* LiBr in P63/mmc: r²SCAN+rVV10 magnetization M 0.00 μ_B/atom
* Co₄CuLiSi₂ in P4/mmm, tetragonal: r²SCAN (remark: the magnetic order is undecided) magnetization M 0.00 μ_B/atom
* IrO₅W in Pnma, orthorhombic: r²SCAN+rVV10 (remark: the magnetic order is undecided) magnetization M 0.04 μ_B/atom
* PbTiSe3 in Pnma: r²SCAN+rVV10 magnetization M 0.00 μ_B/atom
* CoPb in P4/nmm, tetragonal: r²SCAN (remark: the magnetic order is undecided) magnetization M 0.93 μ_B/atom
* Sb₂SrTe₄ in I4/mmm, tetragonal: r²SCAN magnetization M 0.00 μ_B/atom
* BiSbSr₄Te in I2₁2₁2₁, orthorhombic: r²SCAN+rVV10 magnetization M 0.00 μ_B/atom
* CoN₄VY₂ in C2/m, monoclinic: HSE (remark: the magnetic order is undecided) magnetization M 0.12 μ_B/atom
* Cu₂S in Cmc2₁, orthorhombic: r²SCAN magnetization M 0.00 μ_B/atom
* GeV2S7 in P-3m1: r²SCAN+rVV10 magnetization M 0.00 μ_B/atom
* BiS₅Sb₂ in C2, monoclinic: r²SCAN+rVV10 magnetization M 0.00 μ_B/atom
* CdTiN2 in I41/amd: r²SCAN magnetization M 0.00 μ_B/atom
* As₂Se₇Si in P6₃mc, hexagonal: r²SCAN+rVV10 magnetization M 0.00 μ_B/atom
* Ge₂MoS₇ in Pc, monoclinic: r²SCAN+rVV10 magnetization M 0.00 μ_B/atom
* BaCuScTe3 in Cmcm: r²SCAN+rVV10 magnetization M 0.00 μ_B/atom
* P₂PtTi₃ in Pmm2, orthorhombic: r²SCAN+rVV10 magnetization M 0.00 μ_B/atom
* Co₆SiW in P-6m2, hexagonal: r²SCAN (remark: the magnetic order is undecided) magnetization M 0.71 μ_B/atom
* MoN₄Zn₃ in I-42m, tetragonal: r²SCAN magnetization M 0.00 μ_B/atom
* NaFeO3 in R-3c: r²SCAN magnetization M 0.81 μ_B/atom
* Ag₂MnSSe₃ in P2₁/m, monoclinic: r²SCAN+rVV10 magnetization M 0.00 μ_B/atom
* TiP2Se6 in Fdd2: r²SCANh magnetization M 0.00 μ_B/atom
* PmSn₃U in C2/m, monoclinic: r²SCAN (remark: 4f moments left out; the magnetic order is undecided) magnetization M 0.68 μ_B/atom
* Al₂O₅Ru in Cmcm, orthorhombic: r²SCAN magnetization M 0.00 μ_B/atom
* Cu₃IrMn₄ in P4mm, tetragonal: r²SCAN magnetization M 0.00 μ_B/atom